Computed values

r2SCAN+rVV10 predicts that K2TlAgCl6 (space group P21/c) has a ⟨q$_{Bader}$⟩(K) of 0.87 e, a ⟨q$_{Bader}$⟩(Tl) of 1.34 e, a ⟨q$_{Bader}$⟩(Ag) of 0.68 e and a ⟨q$_{Bader}$⟩(Cl) of -0.63 e.

r2SCAN+rVV10 shifted to the HSE06 gap gives C$_9$H$_{11}$N$_3$O$_2$S (space group P-1, triclinic) a RI at 589 nm (vibration direction 45° from a) of 1.58, a n (λ = 589 nm, E at 27° to b) of 1.92 and a n at 589 nm along the indicatrix axis 42° from the crystallographic c axis of 2.55.

DFT (r2SCAN) gives K2Mg2Nb4O13 (space group C2/m) an average atomic basin volume of potassium from Bader analysis of 19.2 Å^3, an average atomic basin volume of magnesium from Bader analysis of 4.7 Å^3, an average atomic basin volume of niobium from Bader analysis of 9.5 Å^3 and an average atomic basin volume of oxygen from Bader analysis of 15.4 Å^3.

DFT (r2SCAN) predicts that Sn$_2$GaCa$_2$ (space group P4/mbm, tetragonal) has an absolute value of the nuclear quadrupole coupling constant of gallium of 4.03 MHz, a Ga NQR frequency ν$_{NQR}$ (highest line) of 2.02 MHz, an electric field gradient (EFG) V$_{zz}$ at tin nuclei of -25.3 ×10²¹ V/m² and an asymmetry parameter of the electric field gradient at Sn of 0.17.

DFT (r2SCAN) gives RuLa$_2$P (space group Amm2, orthorhombic) a partial DOS of La 5d states at E$_F$ per eV and La atom of 0.63, a partial DOS of La 4f states at E$_F$ per eV and La atom of 0.095, a partial DOS of Ru 4d states at E$_F$ per eV and Ru atom of 0.78 and a partial DOS of P 3p states at E$_F$ per eV and P atom of 0.23.

DFT (r2SCAN) gives NiNa$_2$H$_6$ (space group Fm-3m, cubic) a ⟨q$_{Bader}$⟩(Na) of 0.86 e, a ⟨q$_{Bader}$⟩(Ni) of 0.32 e and a ⟨q$_{Bader}$⟩(H) of -0.34 e.

DFT (r2SCAN) gives Ga$_2$BaO$_4$ (space group P6$_3$22, hexagonal) a ⟨q$_{Bader}$⟩(Ba) of 1.66 e, a ⟨q$_{Bader}$⟩(Ga) of 1.91 e and a ⟨q$_{Bader}$⟩(O) of -1.37 e.

DFT (r2SCAN) gives CuPd$_2$Ni (space group P4/mmm, tetragonal) a reflectivity at 450 nm of 60 %, a reflectivity at 550 nm of 66 %, a reflectivity at 633 nm of 68 % and a reflectivity at 650 nm of 68 %.

DFT (r2SCAN) gives Ni2RuRh3 (space group Fddd) a net magnetization of 0.41 μB per atom.

r2SCAN shifted to the HSE06 gap predicts that ScBeKS$_3$ (space group Cmcm, orthorhombic) has a direct absorption onset at α = 1 μm⁻¹ of 3.18 eV, a theoretical absorption onset relative to the band gap of 0.09 eV, a direct absorption onset at α = 10 μm⁻¹ of 3.69 eV, an α$_{dir}$(589 nm) of 0.00 per μm and a η$_{max}$ of an ideal 0.5 μm thick solar cell (direct transitions only) of 2.8 %.

r2SCAN+U predicts that TiHfMnO$_6$ (space group P4$_2$nm, tetragonal) has an average atomic basin volume of manganese from Bader analysis of 6.8 Å^3, an average atomic basin volume of hafnium from Bader analysis of 9.8 Å^3, an average atomic basin volume of titanium from Bader analysis of 6.9 Å^3 and an average atomic basin volume of oxygen from Bader analysis of 12.2 Å^3.

DFT (r2SCAN) gives PdB$_2$O$_4$ (space group I-42d, tetragonal) an incompressibility of 205 GPa.

DFT (r2SCAN) gives SrNi6As2 (space group P4/mmm) an average atomic basin volume of strontium from Bader analysis of 18.6 Å^3, an average atomic basin volume of nickel from Bader analysis of 11.9 Å^3 and an average atomic basin volume of arsenic from Bader analysis of 22.1 Å^3.

r2SCAN+rVV10 gives RbPb2InCl8 (space group P2/m) a heat of formation of -1.54 eV per atom.

DFT (r2SCAN) predicts that CuZr$_2$As (space group P2$_1$/m, monoclinic) has a g(E$_F$) of 0.66 per eV per atom.

DFT (r2SCAN) gives BaAg2PbF8 (space group I-4) a m$_e$* of 0.60 m0.